DFT results

monoclinic ZrO2 (P21/c), Cr on Zr's site, charge 0, spin 1, about C1 symmetry, nucleus: Zr with 7 O at 2.04 to 2.28 Å, 3.1 Å from the atom with the most spin | r2SCAN on HSE06 geometries (remark: hardly checked against measurements for such a metal; the isotropic part lacks core polarization; in a test radical the isotropic part was over 25% off the all-electron value) | axial hyperfine parameter b of ⁹¹Zr (defined by A∥ = a + 2b) -0.83 MHz
HfZrO₄ (Pc), Co_Hf center, polar orthorhombic phase, Hf and Zr in alternate (001) planes, charge 0, spin 5/2, about C1 symmetry, nucleus: Zr with 7 O at 2.05 to 2.29 Å, 3.65 Å from the atom with the most spin | r2SCAN on HSE06 geometries (remark: hardly checked against measurements for such a metal; a lower, rearranged state exists; the isotropic part lacks core polarization; in a test radical the isotropic part was over 25% off the all-electron value) | axial hyperfine parameter b of ⁹¹Zr (defined by A∥ = a + 2b) -0.51 MHz